First-principles data

Task: estimate the r2SCAN result for tetragonal Er$_2$HgSb$_2$ (P4/nmm) (no spin).
Answer: enthalpy of formation -0.97 eV atom⁻¹

Task: estimate the r2SCAN result for LiZn2InSe4 (I-42m).
Answer: mean atomic volume 24.3 Å³ per atom

Task: estimate the r2SCAN+U result for rhodonite (CaMn$_4$Si$_5$O$_{15}$) (remark: the magnetic order is undecided).
Answer: site magnetic moment (max.) 4.25 Bohr magnetons, J$_s$ 0.00 T and lowest energy among non-FM spin configurations, referenced to FM -4 meV per magnetic atom

Task: estimate the a study of an altermagnet's splitting in HSE06 (with r2SCAN+U's k-mesh correction) result for ε-iron(III) oxyhydroxide (Pmn2$_1$) (remark: from a coarse k-mesh).
Answer: average altermagnetic spin splitting (HSE06) 0.096 eV

Q: What does r2SCAN give for MoBO4 (I41/amd)?
A: The mass density is 5.35 g/cc, the decomposition energy (negative if stable) is 81 meV/atom and the cohesion energy is 6.07 eV atom⁻¹.

Q: What does r2SCAN+rVV10 give for tetragonal RbZn$_2$AlAs$_3$ (P4$_2$/mmc)?
A: The enthalpy of formation is -0.47 eV atom⁻¹.

Q: What does PBE against the same structure give for monoclinic Li$_3$NbO$_4$ (trilithium niobate) (P2/c) (compare: structure)?
A: The PBE energy relative to the lower-energy structure reported in the trial is 5 meV/atom.

Q: What does r2SCAN+rVV10 give for RbPd2Te2 (I4/mmm)?
A: The mass density is 6.94 g/cc, the decomposition energy (negative if stable) is 98 meV/atom, the cohesion energy is 3.51 eV atom⁻¹ and the DOS at the Fermi level is 0.62 per eV per atom.

Task: estimate the r2SCAN result for andreyivanovite (CrFeP) (no spin).
Answer: modulus of rigidity (G) 136 GPa and Young's modulus of elasticity 351 GPa

Task: estimate the r2SCAN result for trigonal CaMn$_2$As$_2$ (P$\bar{3}$m1).
Answer: net magnetic moment μ 0.00 Bohr magnetons per atom

Q: What does PBE give for cubic LuCu$_4$In (F$\bar{4}$3m)?
A: The mass density is 9.71 g/cc, the decomposition energy (negative if stable) is -56 meV/atom, the cohesion energy is 3.71 eV atom⁻¹ and the DOS at the Fermi level is 0.11 per eV per atom.

Q: What does r2SCAN give for tetragonal HfHg$_2$ (I4/mmm)?
A: The modulus of rigidity (G) is 31 GPa and the Young's modulus of elasticity is 85 GPa.

Q: What does r2SCAN+U give for orthorhombic Mn$_2$VO$_4$ (Imma)?
A: The enthalpy of formation is -2.23 eV atom⁻¹.

Task: estimate the r2SCAN result for orthorhombic LiVO(PO$_4$) (LVOP) (Cmme).
Answer: site magnetic moment (max.) 0.70 Bohr magnetons, J$_s$ 0.00 T and lowest energy among non-FM spin configurations, referenced to FM -1 meV per magnetic atom

Q: What does r2SCAN give for CsMnAu4Zn3 (Cm)?
A: The modulus of rigidity (G) is 14 GPa and the Young's modulus of elasticity is 38 GPa.

Q: What does r2SCAN give for cubic Ti$_2$Pt$_6$B (Fm$\bar{3}$m)?
A: The mass density is 16.02 g/cc and the cohesion energy is 6.15 eV atom⁻¹.